We ran r2SCAN meta-GGA on an O atom (bonded to 2 Ga and 1 Zn; 3.93 Å from the defect) at an O vacancy holding one H (charge +1; as H on metal; the missing O was bonded to 1 Ga and 3 Zn; nearest metals Zn at 1.8 Å, Zn at 1.9 Å, Zn at 2.6 Å, Ga at 3.0 Å and In at 3.4 Å) in InGaZnO<sub>4</sub> in the amorphous state (remark: such values missed their lab check; a learned potential made the glass) and found that its ¹⁷O NMR quadrupolar coupling parameter C_Q is 3.49 MHz and its asymmetry parameter η of the electric field gradient tensor is 0.70.
We ran r2SCAN meta-GGA on an O atom (bonded to 3 In and 1 Ga; 2.49 Å from the defect) at interstitial H (charge -1; as a hydroxyl; nearest metals Ga at 2.4 Å, In at 2.6 Å, In at 2.7 Å, In at 3.2 Å and In at 3.2 Å) in amorphous In-Ga-Zn oxide (In:Ga:Zn = 2:2:1) (remark: such values missed their lab check; a learned potential made the glass; metals trap two of the electrons, and in HSE06 such forms are almost never as stable as charge +1; includes a lasting rearrangement of the glass) and found that its ¹⁷O NMR quadrupolar coupling parameter C_Q is 1.58 MHz and its asymmetry parameter η of the electric field gradient tensor is 0.31.